Computed values

r²SCAN predicts that ordered Hg0.25Zn0.75S (#38) (Imm2 ordered phase) has a relative energy E_rel (reference: P-43m ordering) of 8.749 meV/atom.
PET-OMat-S (machine-learned potential) gives VNi3Se4 (#111) a relative energy E_rel (reference: P-43m ordering) of 121.0 meV/atom.
SevenNet-0 (machine-learned potential) predicts that Au3NbTe4 (P-42m) has a relative energy E_rel (reference: P-43m ordering) of 133.7 meV/atom.
WC predicts that NaAu3ZrTe4 (P-42m) (remark: doubtful: it includes the strain energy of another functional's geometry) has a relative energy E_rel (reference: P-43m ordering) of 116.3 meV/atom.
GGA-PBEsol predicts that Au3TaSe4 (#111) has a relative energy E_rel (reference: P-43m ordering) of 152.1 meV/atom.